{"formula": "amorphous InGaZnO4 (a-InGaZnO4)", "case": "Zn atom (bonded to 4 O; 3.53 Å from the defect) at an O vacancy holding two H (charge 0; as two H on metals; the missing O was bonded to 2 In and 1 Ga; nearest metals In at 2.0 Å, Ga at 2.0 Å, In at 2.9 Å, Ga at 3.6 Å and Ga at 3.9 Å)", "xc": "DFT (r2SCAN)", "remark": "such values missed their lab check; a learned potential made the glass; includes a lasting rearrangement of the glass", "QCC C_Q for Zn-67 [MHz]": 20.8, "quadrupolar asymmetry": 0.15}